First-principles data

K2Li4BiAs in Pmm2, #25 was studied in HSE06, where its highest zone-centre vibration of the computed cell equals 429.8 cm⁻¹ and its energy of mixing from KLi2Bi and KLi2As in the Pmmn structure equals 11.86 meV/atom.

Au5SiP in P4/mmm, #123 was studied in PET-OMat-S (machine-learned potential), where its elastic constant C44 equals 12.29 GPa, its Poisson's ratio (Hill average) equals 0.451, its longitudinal speed of sound in a polycrystal equals 3.084 km/s, its transverse speed of sound in a polycrystal equals 0.920 km/s and its elastic Debye temperature equals 118.9 K.

Sc4SSe3Te2 in R3m, #160 (using the In4SSe3Te2 cell parameters) was studied in r2SCAN+D3(BJ), where its calculated smallest direct gap equals 1.500 eV.

Within MS-B86bl, Y3Au2In in P4/mmm, #123 is found to have a density of states within about 0.2 eV of the Fermi level of 0.577 states/eV per atom.

CdCN2 in I-42d, #122 (+1.5% isotropic strain within the (100) plane) was studied in HSE06, where its calculated smallest direct gap equals 4.071 eV, its energy relative to the unstrained cell equals 1.637 meV/atom and its mean in-plane stress, positive in tension equals 1.041 GPa.

Within r2SCAN, Pt2AgB in P-3m1, #164 is found to have a density of states within about 0.2 eV of the Fermi level of 0.228 states/eV per atom, a mean Fermi velocity of 7.295 10⁵ m/s, a shear modulus (Hill average) of 34.77 GPa, a Young's modulus (Hill average) of 97.31 GPa, an elastic constant C11 of 191.2 GPa and an elastic constant C12 of 124.8 GPa.

CuAuTe2 in P3m1, #156 was studied in PBEsol, where its density of states within about 0.2 eV of the Fermi level equals 0.660 states/eV per atom, its mean Fermi velocity equals 5.644 10⁵ m/s, its shear modulus (Hill average) equals 8.57 GPa, its Young's modulus (Hill average) equals 24.59 GPa, its elastic constant C11 equals 64.47 GPa and its elastic constant C12 equals 56.82 GPa.

Within LDA, Ta2ZnGa3 in R-3m, #166 is found to have a density of states within about 0.2 eV of the Fermi level of 0.236 states/eV per atom.